First-principles data

At the r2SCAN+rVV10 level, an m-Hf0.5Zr0.5O2 (110) slab in vacuum (P21/c, 3 cation layers) (alternating Hf and Zr planes, bare surfaces) (remark: not checked against measurements; it may have no barrier to the lower form; only metastable) shows a mean cation–O bond length for 2-coordinate O on the lower-vacuum-level side of 2.02 Å, a mean Bader (AIM) charge per O atom bonded to 2 cations at the face whose vacuum level lies lower of -1.26 e, a mean cation–O bond length for 3-coordinate O on the lower-vacuum-level side of 2.19 Å and a mean Bader (AIM) charge per O atom bonded to 3 cations at the face whose vacuum level lies lower of -1.35 e.